DFT results

At the r2SCAN+rVV10 level, GeCl4 adsorbed on bare Ge(100), with buckled dimers (p(2×2)) (1.28 nm² cell) shows a closest Cl···Ge contact, Cl of the molecule to Ge of the surface of 3.18 Å.